Compound, Space group, Case, Theory, Theoretical smallest direct gap [eV]
Ge7Si(001), C2/m, "8.0 Å film, hydrogen-capped", HSE06@PBE, 1.780
wurtzite magnesium sulfide(10-10), P6_3mc, 13.9 Å film, HSE06@PBE, 4.294